## MgGeSe2 [P-3m1]
N12-SX results
electron effective mass: 0.17 electron masses